Computed values

Formula; Case; Functional; Remark; Result
reaction H2* → 2 H* on Al/Ni-terminated NiAl(110) precovered with 7.5 Cl per nm²; cell cross-section 0.94 nm^2; optB88-vdW//rev-vdW-DF2; not checked against measurements; energy of reaction with all species adsorbed separately -0.49 eV
W(110) (clean surface); "reaction [C4H7O]* + Mo(CO)6 → [C4H7O]Mo(CO)5* + CO at a full inhibitor layer of butanal (bound by butanal → C4H7O* + ½ H2; 4.0 per nm²), simulation cell cross-section 1.48 nm²"; optB88-vdW//r2SCAN+rVV10; not checked against measurements; reaction energy before product desorption, relative to the separated reactants 1.29 eV
non-crystalline Si3N4 with 4.3 surface NH2 and 4.3 surface NH per square nanometer; "reaction RuO4 → RuO4* (in which the surface's Si-N bond parts) at a full inhibitor layer of benzenethiol (bound by PhSH + NH2* → C6H5S* + NH3; 3.4 per nm²), less one molecule per cell,, simulation cell cross-section 1.16 nm²"; rev-vdW-DF2//r2SCAN+rVV10; "not checked against measurements; its edge-sharing tetrahedra may be unusually reactive; one patch of a glass that a learned potential made; other bonds change too; the slab has a lower form"; reaction energy before product desorption, relative to the separated reactants 0.84 eV
CHNCHC* dissociation to CCHNC* + H* on the CoSi(100) surface exposing both Co and Si; -; optB88-vdW//rev-vdW-DF2; not checked against measurements; energy of reaction with all species adsorbed separately 0.49 eV
(110) surface of molybdenum carrying 0.9 F per nm² on the terrace; etch step *MoOF + *F → MoOF2(g) (the Mo is an adatom, and takes F from the terrace), 1.12 nm^2 surface supercell; RPBE//r2SCAN+rVV10; "not checked against measurements; the open-shell product is less sure"; "energy of reaction with the products at infinite separation 3.40 eV; desorption energy (E_des) of the gas-phase product 3.10 eV"
Al(N(CH3)2)2Br* → Al(N(CH3)2)2* + Br* on the Al-terminated Al3Ti(110) surface; -; rev-vdW-DF2; this method puts whole depositions too far uphill; energy of reaction with all species adsorbed separately 0.24 eV
otherwise clean Si(001)-2×1 with one C atom at the nearest like top-layer site not bonded to the site; "reaction GeH3* → GeH2* + H* (decomposition of an adsorbed fragment; the group's H moves to a surface Si atom that is three or more bonds from its site, and its Ge atom bonds to a surface Si atom that is bonded to its site) at the two atoms of one dimer (Si-GeH3 and Si-H), periodic surface cell, 2.36 nm²"; rev-vdW-DF2//r2SCAN+rVV10; "not checked against measurements; a bare dimer is flat rather than buckled in some state"; "E_rxn 0.26 eV; E_rxn to the product, at the best site located -0.88 eV"
non-crystalline SiOₓ of composition x = 1.5 (Si44O66 cell); reaction Si-O + HF → Si-F + H-O of one molecule with one Si-O bond, at one 1.65 Å bond picked for a low product, with the attacked Si bonded to 2 O and 2 Si, and the leaving O to 2 Si at an angle of 153° to the bond; PBE0-D3(BJ) on r2SCAN+rVV10 geometries; "the same calculation in r2SCAN+rVV10 missed its lab check on reaction energies; the glass is a bond-switching model"; E(product) − E(empty glass) − E(free molecule) -0.54 eV
bare Ru(0001); "reaction Ru(chd)(CO)3 → C9H7O3Ru* + H* (by C-H scission; Ru(chd)(CO)3 = tricarbonyl(1,3-cyclohexadiene)ruthenium) at a full inhibitor layer of bis(dimethylamino)dimethylsilane (bound by SiMe2(NMe2)2 → SiC6H17N2* + ½ H2; 1.9 per nm²), 1.57 nm² cell"; rev-vdW-DF2//r2SCAN+rVV10; "not checked against measurements; no path to this product was searched; the inhibitors move aside, over an unknown barrier"; reaction energy before product desorption, relative to the separated reactants -1.95 eV
the reaction Cu(hfac)2* + O* → Cu(CF3C(O)CC(CF3)O)(hfac)* + OH* on Cu(111); hfac: hexafluoroacetylacetonate; optB88-vdW//rev-vdW-DF2; this method puts whole depositions too far uphill; energy of reaction with all species adsorbed separately -0.12 eV
the reaction SiClN(CH3)2* → N(CH3)2* + SiCl* on Si-terminated C49-TiSi2(021) (axes a < c < b); -; RPBE//rev-vdW-DF2; not checked against measurements; energy of reaction with all species adsorbed separately -0.30 eV
CH2CHC(O)CHCC* dissociation to CHCHC(O)CHCC* + H* at the (211) surface of rhodium; -; r2SCAN+rVV10//rev-vdW-DF2; "not checked against measurements; the slab's lower magnetic state isn't used"; energy of reaction with all species adsorbed separately 0.07 eV
AlN(0001) with 75% of the surface Al atoms bearing NH2 and 25% bearing NH3; reaction Mo(cht)(CO)3 → Mo(cht)(CO)2* + CO (Mo(cht)(CO)3 = tricarbonyl(cycloheptatriene)molybdenum), simulation cell cross-section 1.00 nm²; rev-vdW-DF2//r2SCAN+rVV10; "not checked against measurements; the polar slab has an unscreened field"; "reaction energy before product desorption, relative to the separated reactants 0.77 eV; net reaction energy with reactants and products at infinite separation 0.96 eV; product desorption energy 0.19 eV"
Si0.5Ge0.5(100)-(2×1) slab with every dimer atom bonded to a single H; "etch step (*Si)GeH3 + H(g) → *Si• + GeH4(g) (H• breaking the last Ge-Si back bond, from the Ge side; once the site has reacted with 2 H2), reactant-state bonds at one Ge centre: r(Ge–H) = 1.53/1.53/1.54 Å, r(Ge–Si) = 2.39 Å, cell area = 1.22 nm²"; HSE06-D3(BJ)//r2SCAN+rVV10 with a CCSD(T) cluster correction; "not checked against measurements; one random arrangement of the alloy"; energy of the adsorbed product state with respect to the separated reactants -1.41 eV
organosilicate glass (SiCOH) with one methyl group to three Si (modelled as Si30C10O55H30); reaction Si-CH3 + NH3 → Si-NH2 + CH4 of one molecule with one Si-CH3 bond, at one 1.83 Å bond picked for a low product, with the attacked Si bonded to 3 O and 1 C, and the leaving C to 3 H and 1 Si at angles of 109°, 112° and 113° to the bond; r2SCAN on r2SCAN+rVV10 geometries; "the same calculation in r2SCAN+rVV10 missed its lab check on reaction energies; the glass is a bond-switching model"; reaction energy E_rxn (w.r.t. the isolated molecule and bare glass, by-product outgassed, negative if downhill) -0.89 eV
the reaction MoO2Cl2* + SiH3* → MoO2Cl* + SiH3Cl* on Si-terminated hexagonal MoSi2(10-11); -; optB88-vdW//rev-vdW-DF2; this method puts whole depositions too far uphill; energy of reaction with all species adsorbed separately 0.36 eV
hydrogen-terminated silicon (111) with one Si-H bond per top-layer atom; "etch step (*Si)Si(OH)3 + H2O(g) + NH3(g) → *SiH + NH3(g) + Si(OH)4(g) (H2O breaking the last Si-Si back bond, with NH3 as the proton's relay; once the site has reacted with 2 H2O), supercell cross-section 1.15 nm²"; HSE06-D3(BJ)//r2SCAN+rVV10 with a CCSD(T) cluster correction; "not checked against measurements; may include the relief of strain in an etched pit"; "reaction energy ΔEr (free reactants → free products) -1.44 eV; energy change on forming the adsorbed products from the separated reactants -2.05 eV; energy to remove the two co-adsorbed product molecules to the gas phase 0.60 eV"
the reaction CHNH2* → CNH2* + H* on N/Ti-terminated TiN(100); -; RPBE//rev-vdW-DF2; not checked against measurements; energy of reaction with all species adsorbed separately 1.08 eV
reaction cyclo[CH(SiI2)CHCHCHCH]* → (Cp)* + SiI2* on Si-terminated CoSi2(111); -; optB88-vdW//rev-vdW-DF2; not checked against measurements; energy of reaction with all species adsorbed separately 0.06 eV
amorphous Ta2O5 with 4.7 OH per nm²; "reaction O-H* + MoO2Cl2 → O-MoO2Cl* + HCl at a full inhibitor layer of butanethiol (bound by BuSH + OH* → C4H9S* + H2O; 3.1 per nm²), less one molecule per cell,, 1.27 nm² cell"; HSE06-D3(BJ)//r2SCAN+rVV10; "not checked against measurements; one patch of a glass that a learned potential made; the slab has a lower form"; reaction energy before product desorption, relative to the separated reactants -0.80 eV
the reaction AlF* + H* → Al* + HF* on Al/Ir-terminated IrAl(110); -; r2SCAN+rVV10//rev-vdW-DF2; this method puts whole depositions too far uphill; energy of reaction with all species adsorbed separately 2.84 eV
hydrogenated silicon nitride glass (SiN:H, H atomic fraction 20%) represented by Si44N62H26; reaction Si-H + H2 → Si-H + H2 of one molecule with one Si-H bond, mean of representative bonds, n = 3; r2SCAN on r2SCAN+rVV10 geometries; "the same calculation in r2SCAN+rVV10 missed its lab check on reaction energies; the glass is a bond-switching model; an exchange, so it measures only a rearrangement of the glass"; reaction energy E_rxn (w.r.t. the isolated molecule and bare glass, by-product outgassed, negative if downhill) 0.00 eV
amorphous Al2O3 with 7.2 OH per nm²; "reaction [C6H5N]H* + Ru(EtCp)2 → [C6H5N]Ru(EtCp)* + EtCpH (Ru(EtCp)2 = bis(ethylcyclopentadienyl)ruthenium) at a full inhibitor layer of aniline (bound by aniline + OH* → C6H6N* + H2O; 4.5 per nm²), less one molecule per cell,, 1.11 nm² cell"; optB88-vdW//r2SCAN+rVV10; "not checked against measurements; one patch of a glass that a learned potential made; the slab has a lower form"; "reaction energy before product desorption, relative to the separated reactants 1.87 eV; net reaction energy with reactants and products at infinite separation 1.94 eV"
the reaction CCHCHCO* → CHCHC* + CO* on Ir(211); -; rev-vdW-DF2; not checked against measurements; energy of reaction with all species adsorbed separately -1.26 eV